First-principles data

| Compound | Case | Theory | Remark | Result |
|---|---|---|---|---|
| neutral Ar atom interacting with a neutral Ni atom in vacuum | lowest-lying state found, measured from the free-atom dissociation limit | scalar-relativistic CCSD(T) | not checked against measurements | interaction energy (2 Å apart) 1.082 eV; interaction energy (2.2 Å apart) 0.475 eV |
| neutral Ar atom interacting with a neutral Xe atom in vacuum | lowest-lying state found, measured from the free-atom dissociation limit | scalar-relativistic CCSD(T) | the same calculation in r2SCAN missed its lab check on noble gases' repulsion below 80 eV | interaction energy (0.4 Å apart) 3139.6 eV; interaction energy (0.45 Å apart) 2293.5 eV; interaction energy (0.5 Å apart) 1728.3 eV; interaction energy (0.6 Å apart) 1013.7 eV; interaction energy (0.7 Å apart) 616.7 eV; interaction energy (0.8 Å apart) 401.8 eV |
| neutral Si atom interacting with a neutral Fe atom in vacuum | lowest-lying state found, measured from the free-atom dissociation limit | scalar-relativistic Hartree-Fock | not checked against measurements | interaction energy (1.8 Å apart) 2.155 eV; interaction energy (2 Å apart) 0.321 eV |
| neutral Be atom interacting with a neutral C atom in vacuum | lowest-lying state found, measured from the free-atom dissociation limit | scalar-relativistic CCSD(T) | not checked against measurements | interaction energy (1.2 Å apart) 1.773 eV; interaction energy (1.3 Å apart) -0.049 eV; interaction energy (1.4 Å apart) -1.100 eV |
| neutral Mn atom interacting with a neutral Zr atom in vacuum | lowest-lying state found, measured from the free-atom dissociation limit | scalar-relativistic ωB97M-V | not checked against measurements | interaction energy (1.2 Å apart) 33.01 eV; interaction energy (1.3 Å apart) 18.50 eV; interaction energy (1.4 Å apart) 9.989 eV; interaction energy (1.5 Å apart) 5.289 eV; interaction energy (1.6 Å apart) 2.987 eV; interaction energy (1.8 Å apart) 0.788 eV |
| an isolated pair of neutral H and Ir atoms | lowest electronic state found, relative to the separate atoms | scalar-relativistic LDA | not checked against measurements | interaction energy (0.3 Å apart) 512.6 eV; interaction energy (0.35 Å apart) 352.3 eV; interaction energy (0.4 Å apart) 249.2 eV |
| neutral Mn atom interacting with a neutral Nb atom in vacuum | lowest-lying state found, measured from the free-atom dissociation limit | scalar-relativistic ωB97M-V | not checked against measurements | interaction energy (1.2 Å apart) 30.06 eV; interaction energy (1.3 Å apart) 16.00 eV; interaction energy (1.4 Å apart) 7.957 eV; interaction energy (1.5 Å apart) 3.677 eV; interaction energy (1.6 Å apart) 1.547 eV; interaction energy (1.8 Å apart) -0.134 eV |
| neutral As atom interacting with a neutral Mo atom in vacuum | lowest-lying state found, measured from the free-atom dissociation limit | scalar-relativistic MP2 | not checked against measurements | interaction energy (1 Å apart) 159.5 eV; interaction energy (1.1 Å apart) 103.1 eV; interaction energy (1.3 Å apart) 42.49 eV; interaction energy (1.4 Å apart) 26.45 eV; interaction energy (1.5 Å apart) 15.52 eV; interaction energy (1.6 Å apart) 8.302 eV |
| neutral Al atom interacting with a neutral Ca atom in vacuum | lowest-lying state found, measured from the free-atom dissociation limit | scalar-relativistic r2SCAN | not checked against measurements | interaction energy (0.45 Å apart) 854.4 eV; interaction energy (0.5 Å apart) 631.4 eV; interaction energy (0.6 Å apart) 371.4 eV; interaction energy (0.7 Å apart) 238.5 eV; interaction energy (0.8 Å apart) 163.9 eV; interaction energy (0.9 Å apart) 114.9 eV |
| neutral Pd atom interacting with a neutral Au atom in vacuum | lowest-lying state found, measured from the free-atom dissociation limit | scalar-relativistic CCSD(T) | not checked against measurements | interaction energy (1 Å apart) 281.4 eV; interaction energy (1.1 Å apart) 180.1 eV; interaction energy (1.2 Å apart) 116.5 eV; interaction energy (1.3 Å apart) 76.00 eV; interaction energy (1.4 Å apart) 48.73 eV; interaction energy (1.5 Å apart) 31.01 eV |
| neutral Co atom interacting with a neutral Lu atom in vacuum | lowest-lying state found, measured from the free-atom dissociation limit | scalar-relativistic ωB97M-V | not checked against measurements | interaction energy (1.3 Å apart) 23.89 eV; interaction energy (1.4 Å apart) 13.21 eV; interaction energy (1.5 Å apart) 6.961 eV; interaction energy (1.6 Å apart) 3.408 eV; interaction energy (1.8 Å apart) 0.478 eV; interaction energy (2 Å apart) -0.571 eV |
| an isolated pair of neutral F and Pb atoms | lowest electronic state found, relative to the separate atoms | scalar-relativistic CCSD(T) | not checked against measurements | interaction energy (0.35 Å apart) 3116.8 eV; interaction energy (0.4 Å apart) 2189.4 eV; interaction energy (0.45 Å apart) 1579.0 eV; interaction energy (0.5 Å apart) 1157.3 eV; interaction energy (0.6 Å apart) 646.2 eV; interaction energy (0.7 Å apart) 378.0 eV |